Task: estimate the r2SCAN result for F_i in Pd4Au3 (Immm).
Answer: binding energy of one added F atom -0.60 eV, volume that one added F atom takes up 16.6 Å³ and change of the cell's net moment with one F atom added 0.00 μB

Task: estimate the r2SCAN+rVV10 result for F_i in TlTb5Te4 (I4/m) (remark: 4f moments left out).
Answer: binding energy of one added F atom 4.02 eV, volume that one added F atom takes up 8.6 Å³ and change of the cell's net moment with one F atom added 0.00 μB